Simulation summary

Calculations on one Ti adatom at the A step of Al(111), the step with a square microfacet with transition-state theory on r²SCAN+rVV10 (remark: this method missed its lab check on barriers; the adatom is metastable, as it's lower once it enters or rearranges the surface) yield a rate per path of descending the step by a hop (25 °C) of 1.1 s⁻¹, a rate per path of descending the step by a hop (100 °C) of 370 s⁻¹, a rate per path of descending the step by a hop (250 °C) of 280000 s⁻¹ and a rate per path of descending the step by a hop (400 °C) of 1.1e+07 s⁻¹.
With transition-state theory on r²SCAN+rVV10 with PBEsol's prefactor, we obtain for one Al adatom at the A step of Rh(111), the step with a square microfacet (remark: this method missed its lab check on barriers; the slab's magnetism may be an artefact) a rate per path of descending the step by a hop (25 °C) of 61000 s⁻¹, a rate per path of descending the step by a hop (100 °C) of 2.2e+06 s⁻¹, a rate per path of descending the step by a hop (250 °C) of 1.3e+08 s⁻¹ and a rate per path of descending the step by a hop (400 °C) of 1.3e+09 s⁻¹.
With transition-state theory on PBEsol with r²SCAN+rVV10's prefactor, we obtain for isolated Co(ads) at step B (triangular microfacet) of Mg(0001) (remark: the same calculation in r2SCAN+rVV10 missed its lab check on barriers; the adatom is metastable, as it's lower once it enters or rearranges the surface) a rate per path of descending the step by a hop (25 °C) of 130 s⁻¹, a rate per path of descending the step by a hop (100 °C) of 16000 s⁻¹, a rate per path of descending the step by a hop (250 °C) of 3.6e+06 s⁻¹ and a rate per path of descending the step by a hop (400 °C) of 7.3e+07 s⁻¹.
With transition-state theory on r²SCAN+rVV10 with PBEsol's prefactor, we obtain for isolated Mn(ads) at step B (triangular microfacet) of Hf(0001) (remark: this method missed its lab check on barriers; functionals disagree on its spin; the slab's magnetism may be an artefact) a rate per path of descending the step by a hop (25 °C) of 2.4e-05 s⁻¹, a rate per path of descending the step by a hop (100 °C) of 0.061 s⁻¹, a rate per path of descending the step by a hop (250 °C) of 470 s⁻¹ and a rate per path of descending the step by a hop (400 °C) of 66000 s⁻¹.
With transition-state theory on RPBE with r²SCAN+rVV10's prefactor, we obtain for a single indium adatom at a close-packed step of Ag(100) (remark: the same calculation in r2SCAN+rVV10 missed its lab check on barriers) a rate per path of descending the step by a hop (25 °C) of 2.2e+06 s⁻¹, a rate per path of descending the step by a hop (100 °C) of 3.5e+07 s⁻¹, a rate per path of descending the step by a hop (250 °C) of 8.3e+08 s⁻¹ and a rate per path of descending the step by a hop (400 °C) of 4.8e+09 s⁻¹.
With transition-state theory on RPBE with PBEsol's prefactor, we obtain for isolated Sb(ads) at step B (triangular microfacet) of Pt(111) (remark: the same calculation in r2SCAN+rVV10 missed its lab check on barriers; the program warned about an electronic state) a rate per path of descending the step by a hop (25 °C) of 250 s⁻¹, a rate per path of descending the step by a hop (100 °C) of 25000 s⁻¹, a rate per path of descending the step by a hop (250 °C) of 4.7e+06 s⁻¹ and a rate per path of descending the step by a hop (400 °C) of 8.6e+07 s⁻¹.
Calculations on a single aluminum adatom at a close-packed step of Au(100) with transition-state theory on PBEsol with r²SCAN+rVV10's prefactor (remark: the same calculation in r2SCAN+rVV10 missed its lab check on barriers) yield a rate per path of descending the step by a hop (25 °C) of 7.5e-06 s⁻¹, a rate per path of descending the step by a hop (100 °C) of 0.031 s⁻¹, a rate per path of descending the step by a hop (250 °C) of 410 s⁻¹ and a rate per path of descending the step by a hop (400 °C) of 80000 s⁻¹.
With transition-state theory on PBEsol, we obtain for a single Hf adatom at an A step (with a square microfacet) of Pd(111) (remark: the same calculation in r2SCAN+rVV10 missed its lab check on barriers; the adatom is metastable, as it's lower once it enters or rearranges the surface) a rate per path of descending the step by a hop (25 °C) of 2e-11 s⁻¹, a rate per path of descending the step by a hop (100 °C) of 8.3e-07 s⁻¹, a rate per path of descending the step by a hop (250 °C) of 0.15 s⁻¹ and a rate per path of descending the step by a hop (400 °C) of 130 s⁻¹.